First-principles data

formula, space group, system, method, result
Cu2ZnSnS4, I-4, "Bi substituting for S, 1 in 16", DFT (PBEsol), computed HOMO-LUMO gap 0.000 eV
Hf3Co2NiSi3, "P3m1, No. 156", -, r2SCAN meta-GGA, cell parameter a 3.936 Å; c lattice constant 10.82 Å; density 9.107 g/cc; mean nearest-neighbor separation 2.435 Å; min. internuclear distance 2.388 Å
ScTi2N2(0 1 0), "Immm, No. 71", 4.1-Å-thick slab, r2SCAN meta-GGA, specific surface energy 1.92 J/m²
VPd11(0 1 0), "Cmmm, No. 65", 11.6-Å-thick slab, r2SCAN meta-GGA, mean nearest-neighbor separation 2.675 Å; film thickness (nucleus to nucleus) 9.667 Å; min. internuclear distance 2.622 Å